crystal  symmetry  system  method  remark  result
Y<sub>2</sub>O<sub>2</sub>Se (yttrium oxyselenide)  P-3m1, No. 164  -  PBEsol  -  lowest ω<sub>opt</sub>(Γ) (< 0 if imaginary) 138.9 cm⁻¹; one-third of the trace of the high-frequency dielectric tensor 5.662
LiLuO<sub>2</sub>  R-3m, No. 166  -  PET-MAD-S 1.6+D3(BJ) (machine-learned potential)  -  lowest ω<sub>opt</sub>(Γ) (< 0 if imaginary) 103.5 cm⁻¹
C<sub>5</sub>Si<sub>7</sub>  Cm, No. 8  -  PET-MAD-S 1.6 (machine-learned potential)  -  lowest ω<sub>opt</sub>(Γ) (< 0 if imaginary) 120.2 cm⁻¹
BaCaYAsO<sub>6</sub>  F-43m, No. 216  -  MACE-MPA-0 (machine-learned potential)  -  lowest ω<sub>opt</sub>(Γ) (< 0 if imaginary) -139.9 cm⁻¹
CaCd<sub>2</sub>  I4/mmm, No. 139  -  PET-OMat-S (machine-learned potential)  doubtful: it relaxed to a cell whose proportions differ from the given one's by over 8%  lowest ω<sub>opt</sub>(Γ) (< 0 if imaginary) 82.70 cm⁻¹
Ge<sub>5</sub>C<sub>3</sub>  P-43m, No. 215  -  PBEsol  -  lowest ω<sub>opt</sub>(Γ) (< 0 if imaginary) 138.0 cm⁻¹
CrNbCN  R3m, No. 160  -  PET-OMat-S (machine-learned potential)  -  lowest ω<sub>opt</sub>(Γ) (< 0 if imaginary) 164.2 cm⁻¹
WMoS4  -  sheet, +3.2% uniaxial strain along a shortest lattice vector, other dimensions held  PBEsol  -  lowest ω<sub>opt</sub>(Γ) (< 0 if imaginary) 141.7 cm⁻¹
InSc3Al2N6  P3m1  -  PET-MAD-S 1.6 (machine-learned potential)  -  lowest ω<sub>opt</sub>(Γ) (< 0 if imaginary) 68.49 cm⁻¹
Al<sub>2</sub>PSb  P3m1, No. 156  3 GPa  PBE  -  lowest ω<sub>opt</sub>(Γ) (< 0 if imaginary) 64.94 cm⁻¹
K3Cl2Br  P-3m1  -1% biaxial strain in the (0001) plane  PBE  -  lowest ω<sub>opt</sub>(Γ) (< 0 if imaginary) 72.60 cm⁻¹
CdZnS<sub>2</sub>  P3m1, No. 156  -  PBEsol  -  lowest ω<sub>opt</sub>(Γ) (< 0 if imaginary) 49.19 cm⁻¹; one-third of the trace of the high-frequency dielectric tensor 6.188
Nb<sub>6</sub>PtAl  Pm-3, No. 200  -  MACE-MPA-0 (machine-learned potential)  -  lowest ω<sub>opt</sub>(Γ) (< 0 if imaginary) 67.85 cm⁻¹
HgZnSe<sub>2</sub>  P3m1, No. 156  +2% uniaxial strain parallel to [0001]  PBEsol  -  lowest ω<sub>opt</sub>(Γ) (< 0 if imaginary) 30.92 cm⁻¹
CuBiSCl<sub>2</sub>  Cmcm, No. 63  -3% uniaxial strain parallel to [010]  MACE-MPA-0 (machine-learned potential)  -  lowest ω<sub>opt</sub>(Γ) (< 0 if imaginary) -46.55 cm⁻¹
Au2Pb  Fd-3m  +2.4% biaxial strain in the (110) plane  EAM (force field)  -  lowest ω<sub>opt</sub>(Γ) (< 0 if imaginary) 41.23 cm⁻¹
Cs<sub>4</sub>ZnCl<sub>6</sub>  Im-3m, No. 229  -  PET-MAD-S 1.6 (machine-learned potential)  -  lowest ω<sub>opt</sub>(Γ) (< 0 if imaginary) 45.56 cm⁻¹
Li<sub>2</sub>Hf<sub>2</sub>O<sub>5</sub>  P4/mmm, No. 123  -  MACE-MPA-0 (machine-learned potential)  -  lowest ω<sub>opt</sub>(Γ) (< 0 if imaginary) -210.8 cm⁻¹
SrCaZr<sub>2</sub>O<sub>6</sub>  P4/mmm, No. 123  -  SevenNet-l3i5 (machine-learned potential)  -  lowest ω<sub>opt</sub>(Γ) (< 0 if imaginary) -152.6 cm⁻¹
AgCuSn<sub>2</sub>  Pnnm, No. 58  -  MACE-MPA-0 (machine-learned potential)  -  lowest ω<sub>opt</sub>(Γ) (< 0 if imaginary) 10.25 cm⁻¹
red mercuric iodide  -  biaxially strained by -1.2% in the (001) plane  PBE+D3(BJ)  -  lowest ω<sub>opt</sub>(Γ) (< 0 if imaginary) 13.45 cm⁻¹
Ca<sub>2</sub>OsH<sub>6</sub>  Fm-3m, No. 225  biaxially strained by +1% in the (110) plane  MACE-MPA-0 (machine-learned potential)  -  lowest ω<sub>opt</sub>(Γ) (< 0 if imaginary) 137.2 cm⁻¹
ZrRuCo<sub>5</sub>Ge<sub>6</sub>  Cmm2, No. 35  -  MACE-MPA-0 (machine-learned potential)  -  lowest ω<sub>opt</sub>(Γ) (< 0 if imaginary) -55.28 cm⁻¹
NbMoB<sub>4</sub>  Pmmm, No. 47  -  MACE-MPA-0 (machine-learned potential)  -  lowest ω<sub>opt</sub>(Γ) (< 0 if imaginary) 106.0 cm⁻¹
MgTiN<sub>2</sub>  P6<sub>3</sub>/mmc, No. 194  -  SevenNet-l3i5 (machine-learned potential)  -  lowest ω<sub>opt</sub>(Γ) (< 0 if imaginary) -46.47 cm⁻¹
ThCu<sub>2</sub>  P6/mmm, No. 191  -  PBEsol  -  lowest ω<sub>opt</sub>(Γ) (< 0 if imaginary) 127.8 cm⁻¹
AlYO<sub>3</sub>  P3m1, No. 156  -  MACE-MPA-0 (machine-learned potential)  doubtful: it relaxed to a cell whose proportions differ from the given one's by over 8%  lowest ω<sub>opt</sub>(Γ) (< 0 if imaginary) 125.9 cm⁻¹
BaAlSi  P-6m2  -1.5% biaxial strain in the (0001) plane  PET-OMAD-S (machine-learned potential)  -  lowest ω<sub>opt</sub>(Γ) (< 0 if imaginary) 97.65 cm⁻¹
Sc<sub>2</sub>GaAlO<sub>6</sub>  R3, No. 146  -  PBE  -  lowest ω<sub>opt</sub>(Γ) (< 0 if imaginary) 167.5 cm⁻¹
Cu<sub>2</sub>InGaO<sub>4</sub>  P-3m1, No. 164  -  PBE  -  lowest ω<sub>opt</sub>(Γ) (< 0 if imaginary) 44.00 cm⁻¹
CsCl-type CoFe  -  biaxially strained by -2.4% in the (001) plane  PET-OMat-S (machine-learned potential)  -  lowest ω<sub>opt</sub>(Γ) (< 0 if imaginary) 241.5 cm⁻¹
InScO<sub>3</sub>  R3c, No. 161  -  PBE  -  lowest ω<sub>opt</sub>(Γ) (< 0 if imaginary) 132.5 cm⁻¹